Al2Ga3N3O3 (Pmm2); vdW-DF-cx; energy of mixing from Al5N3O3 and Ga5N3O3 in the Pmm2 structure: 21.17 meV/atom
GaAl₄N₃O₃ (Pmm2); r2SCAN50; energy of mixing from Al5N3O3 and Ga5N3O3 in the Pmm2 structure: -41.69 meV/atom